Computed values

[GGA-PBEsol] Mn₅FeCo₆ (space group Cmmm): E_f = 0.02 eV atom⁻¹